{"formula": "Mg2In6Sn", "sg": "C2/m", "xc": "DFT (r2SCAN)", "DOS at EF [per eV per atom]": 0.43}
{"formula": "Y2Ir3AlSi4", "sg": "P-4m2", "xc": "DFT (r2SCAN)", "DOS at EF [per eV per atom]": 0.45}
{"formula": "Dy5Co2B6", "sg": "R-3m", "xc": "DFT (r2SCAN)", "DOS at EF [per eV per atom]": 0.32}
{"formula": "V2WMo5", "sg": "I4/mmm", "xc": "DFT (r2SCAN)", "DOS at EF [per eV per atom]": 0.43}
{"formula": "telluronevskite (Bi3TeSe2)", "xc": "r²SCAN+rVV10", "DOS at EF [per eV per atom]": 0.045}
{"formula": "Sc8Ge3PSe4", "sg": "R-3m", "xc": "DFT (r2SCAN)", "DOS at EF [per eV per atom]": 0.19}
{"formula": "CrNi2Pt", "sg": "I-4m2", "xc": "DFT (r2SCAN)", "DOS at EF [per eV per atom]": 0.96}
{"formula": "CaRh6P4", "sg": "P-6m2", "xc": "DFT (r2SCAN)", "DOS at EF [per eV per atom]": 0.47}
{"formula": "Rh13Pt3", "sg": "Amm2", "xc": "DFT (r2SCAN)", "DOS at EF [per eV per atom]": 1.32}
{"formula": "Sr2Pt3AuGa4", "sg": "P-4m2", "xc": "DFT (r2SCAN)", "DOS at EF [per eV per atom]": 0.46}
{"formula": "ordered CaGa0.5Al1.5", "sg": "R-3m", "xc": "DFT (r2SCAN)", "DOS at EF [per eV per atom]": 0.41}
{"formula": "CaAg4Al", "sg": "Cmmm", "xc": "DFT (r2SCAN)", "DOS at EF [per eV per atom]": 0.42}